Computed values

- orthorhombic SrPdPt2O6 (space group Cmmm, orthorhombic), absolute temperature 600 K: DFT (r2SCAN) lattice thermal conductivity 17 W/(m K), isotopically pure lattice thermal conductivity 17 W/(m K), lattice thermal conductivity in 100 nm grains 9.9 W/(m K), lattice thermal diffusivity 5.5 mm²/s, isochoric heat capacity 3.11 MJ/(m³ K), heat capacity weighted anharmonic linewidth percent of frequency 1.1
- monoclinic HfPN3 (space group C2/c, monoclinic), absolute temperature 300 K: DFT (r2SCAN) lattice thermal conductivity 8.5 W/(m K), isotopically pure lattice thermal conductivity 8.5 W/(m K), lattice thermal conductivity in 100 nm grains 5.1 W/(m K), lattice thermal diffusivity 3.5 mm²/s, isochoric heat capacity 2.41 MJ/(m³ K), heat capacity weighted anharmonic linewidth percent of frequency 1.3